amorphous SiOCN with 11% H (modelled as Si40O40N18C10H14), reaction Si-O + HCl → Si-Cl + H-O of one molecule with one Si-O bond, at one 1.62 Å bond picked as typical, with the attacked Si bonded to 3 O and 1 N, and the leaving O to 2 Si at an angle of 120° to the bond by PBE0-D3(BJ) on r2SCAN+rVV10 geometries (remark: barely checked against measurements; the glass is a bond-switching model; probably about 0.2 eV too low, to judge by coupled cluster on molecules; the attacked bond doesn't fully break; a higher saddle may lie on the way) -> TS energy (relative to the isolated molecule and bare glass) 1.80 eV, barrier height from the molecule's lowest-energy configuration adjacent to the bond 2.02 eV